monoclinic W₄InScCu₂O₁₆ in #5 by SevenNet-0+D3(BJ) (machine-learned potential) => v_t (polycrystal) 2.286 km/s, θ_D^el 336.5 K
tetragonal Hg₂CdZnS₄ in #82 by Stillinger-Weber (force field) => v_t (polycrystal) 2.063 km/s, θ_D^el 239.8 K
orthorhombic ZnHgCd₂Se₂S₂ in #25 by Stillinger-Weber (force field) => v_t (polycrystal) 2.320 km/s, θ_D^el 263.4 K
Sc3AlAsS3 in Immm by PET-OMAD-S (machine-learned potential) => v_t (polycrystal) 3.279 km/s, θ_D^el 417.3 K
orthorhombic Bi₄O₄TeSe in #65 by GGA-PBEsol => v_t (polycrystal) 1.957 km/s, θ_D^el 243.6 K
CsCuCdSe2 in Cmme by GGA-PBEsol => v_t (polycrystal) 1.311 km/s, θ_D^el 142.8 K
orthorhombic Pb₂SnZn₃Co₆ in #71 by MACE-MPA-0 (machine-learned potential) => v_t (polycrystal) 2.068 km/s, θ_D^el 286.6 K
trigonal In₂MgPd₃ in #164 by PET-OMAD-S (machine-learned potential) => v_t (polycrystal) 1.920 km/s, θ_D^el 252.5 K
monoclinic Pt₃Se₄TeS in #8 by rVV10 => v_t (polycrystal) 1.854 km/s, θ_D^el 218.6 K
monoclinic Ga₂CuAuTe₃Se in #8 by GGA-PBEsol => v_t (polycrystal) 1.796 km/s, θ_D^el 200.5 K
Y2Ru4Ge2AsP in Amm2 by HSE06 hybrid DFT => v_t (polycrystal) 3.351 km/s, θ_D^el 432.5 K
Sn2HgO2Cl2 in C2/m by GGA-PBEsol => v_t (polycrystal) 1.380 km/s, θ_D^el 165.5 K
triclinic Ga₄Pb₃SrO₁₀ in #1 by GGA-PBEsol => v_t (polycrystal) 2.353 km/s, θ_D^el 330.6 K
Y2Zr4Pt5Rh in I4/mmm by GGA-PBEsol => v_t (polycrystal) 1.800 km/s, θ_D^el 226.6 K
orthorhombic CuY₂Ge in #38 by HSE06 hybrid DFT => v_t (polycrystal) 2.987 km/s, θ_D^el 347.0 K
BaYAgS3 in Cmcm by DFT-LDA => v_t (polycrystal) 2.534 km/s, θ_D^el 296.7 K
Cu2MgSiSe2Te2 in Fmm2 by GGA-PBEsol => v_t (polycrystal) 2.088 km/s, θ_D^el 241.0 K
Ge2SnTeS3 in Cm by PET-OMAD-S (machine-learned potential) => v_t (polycrystal) 2.000 km/s, θ_D^el 230.4 K
triclinic AuAsS₂ in #2 by r2SCAN meta-GGA => v_t (polycrystal) 1.353 km/s, θ_D^el 154.0 K
orthorhombic Al₂SrS₂Se₂ in #66 by GGA-PBEsol => v_t (polycrystal) 2.541 km/s, θ_D^el 289.1 K
monoclinic CdAg₂GeTe₂Se₂ in #5 by GGA-PBEsol => v_t (polycrystal) 1.547 km/s, θ_D^el 170.3 K
SnMo3Se8 in R-3 by GGA-PBEsol => v_t (polycrystal) 2.752 km/s, θ_D^el 332.6 K
monoclinic Rb₃KCsF₅ in #8 by PET-MAD-S 1.6+D3(BJ) (machine-learned potential) => v_t (polycrystal) 1.835 km/s, θ_D^el 217.9 K
monoclinic InCrAu₂O₄ in #12 by GGA-PBEsol (remark: not the ground state) => v_t (polycrystal) 2.104 km/s, θ_D^el 299.7 K
orthorhombic AgCuFr₂O₄ in #38 by GGA-PBEsol => v_t (polycrystal) 1.343 km/s, θ_D^el 156.6 K
InBPAs in Pmm2 by GGA-PBEsol => v_t (polycrystal) 2.887 km/s, θ_D^el 361.5 K
Pd3PtAg2Ga2 in I4mm by SevenNet-l3i5 (machine-learned potential) => v_t (polycrystal) 1.619 km/s, θ_D^el 217.0 K
orthorhombic ZnAgSr₂ in #38 by GGA-PBEsol => v_t (polycrystal) 1.666 km/s, θ_D^el 177.9 K
Pb4CdHgS4Se2 in P1 by GGA-PBEsol => v_t (polycrystal) 1.561 km/s, θ_D^el 175.5 K
triclinic NaICl in #1 by r2SCAN meta-GGA => v_t (polycrystal) 1.288 km/s, θ_D^el 134.5 K
orthorhombic AlGaP₂ in #25 by GGA-PBEsol => v_t (polycrystal) 3.896 km/s, θ_D^el 472.7 K
orthorhombic GaAl₂Zn₃Ir₆ in #71 by SevenNet-l3i5 (machine-learned potential) => v_t (polycrystal) 1.901 km/s, θ_D^el 265.6 K